We ran r2SCAN on LuMnAl [P4/nmm, No. 129] and found that its net spin moment is 0.0 μB/atom. When ZrNi2Al5 [I4/mmm, No. 139] is calculated with r2SCAN, the net spin moment is 0.0 μB/atom. We ran r2SCAN+rVV10 on tetragonal thallium monoselenide [I4/mcm, No. 140] and found that its net spin moment is 0.0 μB/atom. When Cs2SrGe4 [R3, No. 146] is calculated with HSE06, the net spin moment is 0.0 μB/atom.